First-principles data

With r2SCAN meta-GGA, we obtain for La2MnPt4Ga3 (space group P-4m2) a heat of formation of -1.01 eV atom⁻¹.